Computed values

| formula | symmetry | system | theory | result | experiment |
|---|---|---|---|---|---|
| PdSbO4 | P21/c | NSP calculation | r2SCAN | ΔE_f -1.03 eV atom⁻¹ | - |
| OsTiP | P-62m | - | r2SCAN | ΔE_f -0.91 eV atom⁻¹ | - |
| Zn2MgSe2S(1 1 0) surface | Cmc21 | - | r2SCAN+rVV10 | E_surf 0.55 J m⁻² | - |
| Nb3N2 | R-3c | - | r2SCAN | ΔE_f -1.13 eV atom⁻¹ | - |
| Sn2Pt3Sb4 | Pbca | - | r2SCAN | density ρ 10.45 g/cm³; E_compound − E_competing phases 48 meV/atom; atomisation energy per atom 4.21 eV atom⁻¹; density of states at the Fermi energy 0.50 per eV per atom | - |
| AgC6O2N2H5S | P21/c | - | a fit to the RPA's screening (on r2SCAN's bands) | screening wavenumber 1.32 Å⁻¹ | - |
| Cu2BaTe2 | Pnma | neutral copper monovacancy, at the Cu-rich extreme | r2SCAN | formation enthalpy -0.35 eV | - |
| NaScGe2O6 | C2/c | - | G0W0@r2SCAN | computed fundamental band gap from G₀W₀ 6.62 eV | - |
| AlZnSbTe | R3m | - | the study of doping limits (r2SCAN, against HSE06's band edges) | lower of the n-type and p-type doping limits 0.02 eV | - |
| niobium monosulfide | P-6m2 | - | a learned potential, on slabs that it relaxed and DFT didn't | area-weighted surface energy of the Wulff shape (MLIP-relaxed slabs, no DFT relaxation) 1.541 J m⁻²; fractional contribution of the dominant facet family to the Wulff surface area, using MLFF-relaxed rather than DFT-relaxed slabs 57 %; Wulff shape flatness (MLIP-relaxed slabs, no DFT relaxation) 1.1; Wulff shape elongation (MLIP-relaxed slabs, no DFT relaxation) 1; sphericity of the equilibrium crystal shape from slabs relaxed with a machine-learning potential rather than DFT 0.95 | - |
| sodium zirconate | C2/c | - | r2SCAN | modulus of rigidity 70 GPa; Young's modulus 172 GPa | - |
| Zn2Si2AsP3 | C2 | - | r2SCAN+rVV10 | ΔE_f -0.36 eV atom⁻¹ | - |
| Ca2ZnP2 | Cmc21 | (001) surface | r2SCAN+rVV10 | E_surf 1.01 J m⁻² | - |
| MgPd6Sn | P4/mmm | - | r2SCAN+rVV10 | K_0 163 GPa | - |
| copper gallium diselenide | Pna21 | - | r2SCAN+rVV10 | ΔE_f -0.55 eV atom⁻¹ | CuGaSe2 (I-42d): formation enthalpy -316.6 kJ/mol |
| MgMnTi2O6 | R3 | neutral O vacancy | r2SCAN+U | vacancy-induced change in total magnetic moment 0.00 μB | - |